At the DFT (LDA) level, rhombohedral SbGa3P3As in R3m shows a mean atomic volume of 22 Å³ per atom.
According to DFT (r2SCAN), trigonal Ga2ZnAu2La in P-3m1 has a ρλ along the c-axis of 17.39 10⁻¹⁶ Ω m².